Formula, Space group, Method, Remark, Incompressibility [GPa]
Fe4Co3, I4/mmm, EAM (force field), -, 185
CaPdPtAu₄, No. 119, HSE06, -, 126
Cs₄HBr₃, No. 65, SevenNet-0 (machine-learned potential), doubtful: it relaxed to a cell whose proportions differ from the given one's by over 8%, 12
BaTiPt, No. 129, PBEsol, -, 51
Bi₃AsSe₃, No. 11, PBEsol, -, 38
Y₃ScGeBiTe₂, No. 6, PBEsol, -, 65
RuRhCoAl₃, No. 156, MACE-MPA-0 (machine-learned potential), -, 198
ZrTiVN4, Cmc21, PET-OMat-S (machine-learned potential), -, 186
BaAuAgGe₂, No. 119, PET-MAD-S 1.6 (machine-learned potential), -, 67
Ta₃NbN₄O₄, No. 5, r²SCAN, -, 216
KNaSr2Br6, R3, PET-OMAD-S (machine-learned potential), -, 18
Rb2Li2PbO4, C2/m, MACE-MPA-0 (machine-learned potential), -, 57
HfAg₅, No. 123, SevenNet-0 (machine-learned potential), -, 90
MgYPd₅AsP, No. 99, MACE-MPA-0 (machine-learned potential), -, 115
MgB₂S₄, No. 87, MACE-MPA-0 (machine-learned potential), -, 40
Be₃ZnTe₄, No. 215, PBEsol, -, 58